DFT results

- bare (111)-oriented aluminum surface, surface Al atom (bonded to 9 Al, and to C of the adsorbate; level with the adsorbate-free surface's top heavy atom) beside the adsorbed product of the step CCTBA → CO* + C11H10Co2O5* (CCTBA dissociates at its Co-C bond), adsorbate coverage of 0.91 per nm²: r2SCAN+rVV10 (remark: the product may have lower forms) minimum Al–Al bond length 2.81 Å, upper end of the Al–Al bond-length range 2.89 Å, length of the Al-C bond to the adsorbed species 2.01 Å